Within LDA, SnGe2Te3 (P21/m) (remark: doubtful: it includes the strain energy of another functional's geometry) is found to have an E_form of -0.08 eV per atom.

A two-dimensional structure of ZrTi2Sn2Se10 was studied in N12, where its ionization potential equals 5.35 eV.

Within PET-OMAD-S (machine-learned potential), Ta3Ir2PdGaAlIn (Pm) is found to have an arithmetic mean of the Voigt and Reuss shear moduli of 86.24 GPa, a Young's modulus (Voigt–Reuss–Hill average) of 227.0 GPa, a max. Γ phonon freq. (computed cell) of 331.4 cm⁻¹, an enthalpy of mixing ΔH_mix from the Amm2 end members Ta3Ir2PdGaAl2 and Ta3Ir2PdGaIn2 of 3.272 meV per atom, a Voigt-Reuss-Hill Poisson ratio ν_VRH of 0.316 and a longitudinal wave velocity of the polycrystalline aggregate of 4.710 km/s.

Cd5SSe3Te (11-20) (R3m) (d_slab = 6.5 Å) was studied in r2SCAN, where its conduction band minimum below the vacuum level equals 3.93 eV.

The (001) surface of Zr3CoGe2 (Pnma) (5.2 Å film) was studied in HSE06, where its theoretical bandgap equals 0.00 eV.

Within r2SCAN, the Au_Ir defect (14-fold site) in Zr3Ir4 (R-3) (1 of 16 replaced) is found to have a DOS within ~0.4 eV of EF of 0.542 states/eV per atom.

The neutral Zr_Sc defect (site 2 of 3) in Sc5ZrP6 (C2/m) (36 atoms per supercell) was studied in PBEsol, where its DOS within ~0.4 eV of EF equals 0.239 states/eV per atom.

Cs2AcBiTe4 (P2/m) was studied in LDA, where its theoretical bandgap equals 1.27 eV.

Within PBEsol, ZrTi2Pt3Si3 (P3m1) is found to have a theoretical bandgap of 1.04 eV.

Within PBEsol, the Pb_Mg defect in SrMg2Rh2 (I4/mmm) (1 of 10 replaced) is found to have a DOS within ~0.4 eV of EF of 0.435 states/eV per atom.

Within r²SCAN+D3(BJ), a two-dimensional structure of CrS2 (R3m) (1-layer slab) is found to have a cleavage energy Ecl of 0.42 J m⁻².

MnFe3Co (100) (Cmmm) (d_slab = 7.9 Å) was studied in HISS, where its largest local spin magnetic moment μ_spin equals 3.817 μB.

The As_Se defect (next to 1 V and 2 Zr) in ZrVSe4 (P2/m) (As doping level: 25%) was studied in HSE06+D3(BJ), where its net spin magnetic moment per cell equals 0.801 μB and its largest local spin magnetic moment μ_spin equals 1.222 μB.

Ti4Hf2Ir4Co2Al3Ga (Fmm2) was studied in PET-OMat-S (machine-learned potential) (remark: doubtful: it relaxed to a cell whose proportions differ from the given one's by over 8%), where its average volume per atom equals 15.2 Å3/atom.

F substituting for O (site 3 of 3) in MgY2HfO6 (P21/c) (1 in 24) was studied in r²SCAN+D3(BJ)-ATM (remark: doubtful: it includes the strain energy of another functional's geometry), where its energy of substitution equals 2.09 eV.

I substituting for Te (site 1 of 5) in Hf3ZrSe3Te5 (P3m1) (1 in 20) was studied in optB88-vdW, where its DOS within ~0.4 eV of EF equals 0.266 states/eV per atom.